Calculated properties

amorphous form of InGaZnO₄, Zn atom (bonded to 4 O; 3.88 Å from the defect) at interstitial H (charge -1; as a hydroxyl; nearest metals Zn at 2.4 Å, Zn at 2.5 Å, Ga at 2.5 Å, Ga at 2.5 Å and In at 2.8 Å) | LAK on r²SCAN geometries (remark: such values missed their lab check; a learned potential made the glass; metals trap two of the electrons, and in HSE06 such forms are almost never as stable as charge +1) | zinc-67 quadrupolar coupling C_Q: 15.5 MHz